Computed values

| formula | space group | case | method | result |
|---|---|---|---|---|
| Al₂BP₂As | I4̄m2 | -0.8% biaxial strain parallel to (001) | LDA | theoretical smallest direct gap 0.631 eV |
| SrCdSbH | P3m1 | - | HSE06 | theoretical smallest direct gap 1.918 eV; hole mass (harmonic mean over directions) 0.246 m_e |